Calculated properties

Within one-shot HSE06 on r2SCAN+rVV10 orbitals and geometries, a free-standing (101) film of 8 cation layers cut from polar orthorhombic (Pca21) HfO2 (polar axis c, with 1 × (3 O replaced by 2 N) on each face per 36 Å² cell, faces named by its polarization as cut) (remark: not checked against measurements) is found to have an energy of the crystal that it was cut from relative to the bulk monoclinic (P21/c) phase of 71.9 meV per cation. a free-standing (101) film of 8 cation layers cut from polar orthorhombic (Pca21) ZrO2 (polar axis c, with 1 NH3 taken up on each face per 37 Å² cell) was studied in r2SCAN on r2SCAN+rVV10 geometries (remark: not checked against measurements), where its energy of the crystal that it was cut from relative to the bulk monoclinic (P21/c) phase equals 50.0 meV per cation. Within PBEsol on r2SCAN+rVV10 geometries, a free-standing Hf$_{0.5}$Zr$_{0.5}$O$_{2}$ slab (parent phase: polar orthorhombic Pca21, orientation: (111), cation layers: 5) ([001] polar axis, Hf and Zr on alternating atomic planes, NH$_{3}$ adsorbed on both surfaces at 1 per 45 Å² each) (remark: not checked against measurements) is found to have an energy of the crystal that it was cut from relative to the bulk monoclinic (P21/c) phase of 55.2 meV per cation.